Calculated properties

An O vacancy with added 2 H (charge +4; 1.8 Å into the amorphous HfO2 from the interface; nearest its centre are H at 1.4 Å, O at 1.8 Å and O at 1.9 Å) in a stack of a-HfO2-coated a-InGaZn4O7 was studied in PBEsol on HSE06 geometries (remark: atoms' shifts narrowly missed their lab check; one small model of the interface; includes a wider rearrangement of the stack; the passivant doesn't stay bonded at the defect), where its change in initial-state O 1s binding energy caused by the defect at one atom 5.2 Å from its centre equals 0.22 eV.